Relaxed structures from a DFT study of a free-standing (001) film of 2 cation layers cut from antipolar orthorhombic (Pbca) ZrO2; indexed on a 10.1 × 5.3 × 5.1 Å cell, bare

They can include metastable forms, forms that only their symmetry keeps from distorting, and reference structures, such as a clean host or a free molecule. Many lattices were held, and may come from another functional. Learned potentials proposed many of the starting structures, and made any amorphous part.

A film (16 O and 8 Zr atoms), relaxed in r2SCAN+rVV10:
24
Lattice="5.2627 0 0 0 10.0684 0 0 0 19.6" pbc="T T F"
O 4.04 2.942 6.994
O 4.037 9.624 6.994
O 4.222 6.283 7.827
Zr 4.377 1.249 7.986
Zr 3.47 4.361 8.222
Zr 3.469 8.206 8.223
O 1.571 4.74 8.302
O 1.57 7.825 8.302
O 0.94 1.246 8.649
Zr 0.686 6.283 9.212
O 3.48 2.603 9.509
O 3.481 9.961 9.51
O 4.411 4.927 10.09
O 4.41 7.637 10.09
Zr 1.942 1.248 10.388
O 1.689 6.282 10.951
O 1.058 2.79 11.298
O 1.058 9.773 11.297
Zr 4.421 3.171 11.376
Zr 4.422 9.394 11.378
Zr 3.514 6.283 11.614
O 3.669 1.248 11.772
O 3.853 4.589 12.606
O 3.853 7.975 12.606
